1. SnSiGe2 (P3m1), neutral Ge vacancy (next to 3 Ge and 1 Sn), 36-atom cell, from the pure elements: PET-OMAD-S (machine-learned potential) formation energy 2.21 eV
2. SiO₂, (001)-oriented film, thickness ≈ 7 Å: DFT (PBE) electron affinity 4.51 eV
3. Cu3Au-type Cu₃Pt: vdW-DF density of states within about 0.4 eV of the Fermi level 0.364 states/eV per atom
4. Pb₃Sn₂Se₂Te₃ (0 1 0) (Imm2), d_slab = 6.3 Å: DFT (PBEsol) surface energy 0.17 J/m2
5. wurtzite InSb (11-20), d_slab = 9.2 Å: HSE03 electron affinity 3.59 eV; vs expt.: InSb (zincblende, F-43m): electron affinity 4.59 eV (298 K)
6. LiCoSc₂ (Fm-3m), point defect Li_Sc×, 32-atom supercell, elemental reference states: r2SCAN+rVV10 formation energy 1.32 eV
7. CaMnFeP2 (I-4m2): DFT (PBE) density of states within about 0.2 eV of the Fermi level 0.875 states/eV per atom
8. Sc₄InAlN₆ (C2/m): DFT (PBE) volume 11.3 Å³/atom